Computed values

Formula & Symmetry & System & Functional & Result \\
\hline
BaMgCu2P2 & P-3m1 & (10-10)-plane biaxial strain: +3% & r2SCAN+D3(BJ) & density of states N(E) averaged over approximately EF ± 0.2 eV 0.109 states/eV per atom \\
SiF4 & C2/c & (001)-plane biaxial strain: +2% & HSE06+D3 & calculated direct gap Eg,dir 10.27 eV; E(ε) − E(0) -0.820 meV atom⁻¹; mean in-plane stress σ∥ (positive = tensile) 0.293 GPa \\
In3GaAs2Sb2 & Pmm2 & - & LDA & elastic Debye temperature θD 227.6 K \\
C3I3P3 & R-3c & under 3 GPa pressure & r2SCAN+D3(BJ) & electron effective mass 0.52 m_0 \\